First-principles data

Q: What does r2SCAN+rVV10 give for one Kr atom on free-standing graphene with a six-atom hole (one ring) (at the transition state for passing through)?
A: The max. harmonic vib. freq. of the guest (frozen host) is 108 1/cm and the 2nd highest harmonic wavenumber of the guest with the sheet frozen is 106 1/cm.

Q: What does r2SCAN give for Ce replacing Y (Ce_{Y}) in cubic yttrium oxide [Ia-3] (site 8a, first coordination shell 6 × O, average site–O distance 2.28 Å)?
A: The Bader charge of the Ce atom in charge state +1 is 2.35 e, the Bader charge of the Ce atom in charge state 0 is 2.07 e and the Bader charge of the Ce atom in charge state -1 is 1.72 e.

Task: estimate the HSE06//r2SCAN+rVV10 result for initially bare GaAs(110), after adsorbing 6.7 HF per nm² (1.35 nm² cell) (remark: r2SCAN+rVV10 missed its lab check on level shifts).
Answer: change in vacuum level on surface modification, aligned to the potential in the slab interior 1.60 eV

Q: What does r2SCAN give for an In atom (bonded to 5 O; 3.28 Å from the defect) at interstitial H (charge -1; as H on metal; nearest metals In at 1.9 Å, In at 1.9 Å, Zn at 2.7 Å, In at 3.2 Å and In at 3.3 Å) in amorphous In-Ga-Zn-O (In:Ga:Zn = 3:2:1) (remark: not checked against measurements; a learned potential made the glass; usually not the lowest form at this charge; without the cell's charged background, about 0.2 eV higher per unit of positive charge; with the core hole its sign may differ)?
A: The In 1s BE shift (initial state only) vs. mean In BE of the defect-free film is -0.37 eV and the initial-state contribution to the In 1s binding energy shift, referenced to the same atom with no defect present is -0.13 eV.

Q: What does optB88-vdW//r2SCAN+rVV10 give for the reaction O-H* + Hf(NO3)4 → O-Hf(NO3)3* + HNO3 on hydroxylated (-111) surface of monoclinic ZrO2, with 4.5 bridging OH groups per nm² (1.33 nm² surface unit cell) (remark: not checked against measurements)?
A: The energy of the adsorbed products relative to the separated reactants is -1.94 eV, the net reaction energy with reactants and products at infinite separation is -1.00 eV, the ΔEr for non-interacting reactants going to non-interacting products, with the surface annealed is -1.44 eV and the ΔE_des (gaseous product) is 0.94 eV.

Task: estimate the scalar-relativistic Hartree-Fock result for an isolated pair of neutral Fe and Rh atoms (lowest electronic state found, spin-unrestricted) (remark: unlike r2SCAN's).
Answer: Nα − Nβ at R = 0.6 Å 3

Q: What does r2SCAN give for Nb replacing Ge (Nb_{Ge}) in zinc-blende Ge0.5Si0.5 [F-43m] (ordered approximant, charge state q = +1, with Nb off-centering)?
A: The Nb–Si distance for the 3 nearest Si atoms among the neighbors of Nb and of its initial site is 2.46 Å, the Nb–Si stretching force constant for the 3 nearest Si atoms among the neighbors of Nb and of its initial site is 9.9 eV/Å², the d(Nb–Si) for the 4th closest Si atom among the neighbours of Nb and of its initial site is 2.77 Å and the Nb–Si stretching force constant for the 4th nearest Si among the neighbors of Nb and of its initial site is 2.9 eV/Å².

Q: What does optB88-vdW//rev-vdW-DF2 give for the reaction CH2CH(CH)O* → CH2CHO* + CH* on Ir(111) (remark: not checked against measurements)?
A: The reaction energy for separately adsorbed reactants and products is -1.02 eV.